First-principles data

Compound; Space group; Case; Functional; Remark; Enthalpy of dissolution of the solute from its elemental form [eV]
SRO; Pnma; La at infinite dilution; DFT (r2SCAN); "it replaces Sr; with a chemical potential of -5.52 eV for the replaced atom"; -7.37
N4Ti3V; Pm-3m; Co at infinite dilution; DFT (r2SCAN); "it replaces V; with a chemical potential of -1.68 eV for the replaced atom"; 0.70